Computed values

Compound & Symmetry & System & Functional & Remark & Result \\
\hline
monoclinic hafnium oxide & - & Ta$_{Hf}$-H$_{i}$ pair, μ$_{tot}$(q = +1) = 1 μB, μ$_{tot}$(q = 0) = 0 μB, q = +1 in a metastable atomic configuration & r²SCAN & one charge is never the lowest (negative U); one vibration describes it poorly; from an extrapolated curve; such barriers missed their lab check, and real ones can be far lower & classical capture barrier from the configuration-coordinate curves (electron capture at charge +1) 0.25 eV; Marcus capture barrier (electron capture at charge +1) 0.00 eV \\
4H-silicon carbide & P6$_3$mc, no. 186 & Mg$_{Si}$-F$_{i}$ pair, Si_k site, net magnetic moment 1 μB when the charge is 0 and 0 μB when it is -1 & DD-r2SCAN & the carrier changes its orbital on the way; one vibration describes it poorly; from an extrapolated curve; such barriers missed their lab check, and real ones can be far lower & classical capture barrier from the configuration-coordinate curves (hole capture at charge -1) 0.71 eV \\
rutile SnO2 & P42/mnm & Tc on Sn's site, net spin 1 μB at charge +2 and 2 μB at charge +1 & DD-r2SCAN & such barriers missed their lab check, and real ones can be far lower & classical capture barrier from the configuration-coordinate curves (electron capture at charge +2) 1.35 eV; Marcus capture barrier (electron capture at charge +2) 1.26 eV; classical capture barrier from the configuration-coordinate curves (hole capture at charge +1) 0.03 eV; Marcus capture barrier (hole capture at charge +1) 0.03 eV \\
anatase TiO2 & I41/amd & vacancy of Ti, net spin 1 μB at charge -1 and 0 μB at charge -2, in a metastable form at charge -2 & HSE06 & one charge is never the lowest (negative U); such barriers missed their lab check, and real ones can be far lower & classical capture barrier from the configuration-coordinate curves (electron capture at charge -1) 0.01 eV; Marcus capture barrier (electron capture at charge -1) 0.01 eV \\